First-principles data

* BiSbTe₃ (R3m, rhombohedral): revPBE+D3(BJ) relative energy taking the R3̄m atomic ordering with 0% unlike-species pairs as zero 0.418 meV per atom